RuCo3Si8 [C2/m], at 10 GPa by DFT (PBE) => electronic DOS in a window of about ±0.4 eV centered on the Fermi energy 0.393 states/eV per atom
TaSi$_{2}$C$_{3}$ [P3m1, no. 156], (0001)-plane biaxial strain: -1.6% by optB88-vdW => electronic DOS in a window of about ±0.4 eV centered on the Fermi energy 0.216 states/eV per atom